DFT results

We ran PBE0-D3(BJ) on gaseous Mg(acac)2(SMe2) (acac: acetylacetonato) and found that its minimum Mg-O distance from the central atom to a ligand is 1.975 Å, its max. Mg-O bond length (central atom to ligand) is 1.989 Å, its d(Mg-S), centre to ligand is 2.684 Å, its IAO net atomic charge on the central magnesium atom is 1.62 e and its atoms-in-molecules (AIM) charge of the central Mg atom is 1.76 e.
When gaseous [Mg(OMe)2]2 is calculated with PBE0-D3(BJ), the minimum Mg-O distance from the central atom to a ligand is 1.769 Å, the max. Mg-O bond length (central atom to ligand) is 1.932 Å, the IAO net atomic charge on the central magnesium atom is 1.70 e, the atoms-in-molecules (AIM) charge of the central Mg atom is 1.76 e and the separation of the two central atoms is 2.864 Å.